First-principles data

perovskite-phase CaTiO3 with Sr occupying 1 of the Ca sites and Hf occupying 1 of the Ti sites in 8 formula units, one special quasirandom structure, stress-free geometry, space group P1, pseudocubic a ≤ b ≤ c, mechanically clamped single domain at 0 K by PBEsol (remark: the same calculation in r2SCAN+rVV10 missed its lab check; the perovskite cell's tilts and polarity may come from its cation order; the cell is polar, so this may be a frozen ferroelectric's response; r2SCAN+rVV10 overestimates undoped CaTiO3's permittivity) -> lowest principal static permittivity 92.5, middle principal static permittivity 130, highest principal static permittivity 235
rutile TiO2 codoped with 2 In_Ti and 1 W_Ti per 16 f.u., most stable configuration found, fully relaxed cell, P1 symmetry, parent rutile axes a ≤ b, monodomain response at 0 K and fixed strain by PBEsol (remark: the same calculation in r2SCAN+rVV10 missed its lab check; the rutile cell can't hold a distortion that may lower it; the cell is polar, so this may be a frozen ferroelectric's response; undoped rutile TiO2 comes out much too soft) -> lowest principal static permittivity 57.1, middle principal static permittivity 143, highest principal static permittivity 256
Ba-doped SrTiO3 perovskite (4 Ba replacing Sr per 8 f.u.), one quasi-random cell, (111) film clamped to the lattice of SrRuO3, space group Cc, pseudocubic axes a ≤ b ≤ c, single domain at 0 K and fixed strain by r²SCAN+rVV10 with PBEsol's Born charges and ε∞ (remark: this method missed its lab check; functionals disagree over twofold along one direction; for one orientation of the dopants; the cell is polar, so this may be a frozen ferroelectric's response; omits the quantum motion that keeps real SrTiO3 non-polar) -> lowest principal static permittivity 87.7, middle principal static permittivity 144, highest principal static permittivity 146
Zn-doped SrHfO3 perovskite (1 Zn replacing Sr per 8 f.u.), σ = 0, SG Pm, a_pc ≤ b_pc ≤ c_pc, single-domain, T = 0 K, constant strain by r²SCAN+rVV10 with PBEsol's Born charges and ε∞ (remark: this method missed its lab check) -> lowest principal static permittivity 22.5, middle principal static permittivity 24.7, highest principal static permittivity 27.8
rutile TiO2 codoped with 2 Ga_Ti and 1 W_Ti per 16 f.u., lowest-energy arrangement found, fully relaxed cell, space group Fmm2, ideal rutile cell axes a ≤ b, monodomain at 0 K, strain held fixed by LDA (remark: the same calculation in r2SCAN+rVV10 missed its lab check; functionals disagree over twofold along one direction; undoped rutile TiO2 comes out much too soft) -> lowest principal static permittivity 153, middle principal static permittivity 156, highest principal static permittivity 207
Ca4Ti3O10 member of the Ruddlesden-Popper homologous series, film with 0% biaxial strain in the (001) plane, P21/c symmetry, ideal Ruddlesden-Popper frame with a ≤ b, single-domain state at constant strain and 0 K by PBEsol (remark: the same calculation in r2SCAN+rVV10 missed its lab check; the Ruddlesden-Popper cell can't hold tilts that may lower it) -> lowest principal static permittivity 35.2, middle principal static permittivity 185, highest principal static permittivity 328
La/V co-substituted anatase TiO2 with 1 La and 1 V on the Ti sublattice per 16 f.u., energetically most favorable arrangement found, stress-free cell (P1), referred to ideal anatase axes with a ≤ b, mechanically clamped single-domain response at 0 K by r²SCAN+rVV10 with PBEsol's Born charges and ε∞ (remark: this method missed its lab check; the cell is polar, so this may be a frozen ferroelectric's response) -> lowest principal static permittivity 29.4, middle principal static permittivity 45.4, highest principal static permittivity 54.7
perovskite BaTiO3:Bi,Na (1 Bi_Ba + 1 Na_Ba per 8 f.u.), minimum-energy arrangement among those tried, cell and ions relaxed to zero stress, Cm, pseudocubic directions a ≤ b ≤ c, single-domain state, fixed cell, 0 K by PBEsol (remark: the same calculation in r2SCAN+rVV10 missed its lab check; a very soft mode makes the permittivity uncertain along one axis; functionals give different space groups; the cell is polar, so this may be a frozen ferroelectric's response) -> lowest principal static permittivity 21.5, middle principal static permittivity 350, highest principal static permittivity 407